Simulation summary

orthorhombic strontium tin oxide (Pnma, #62), Cr(Sn), 1 of 8 replaced / PBEsol (remark: doubtful) / calculated largest energy gap near the Fermi level 1.089 eV [measured: undoped SrSnO3 (orthorhombic perovskite, Pnma): band gap = 4.27 eV (indirect)]
CaOF (C2/m, #12) / vdW-DF-cx (remark: doubtful: it includes the strain energy of another functional's geometry) / enthalpy of formation -3.34 eV atom⁻¹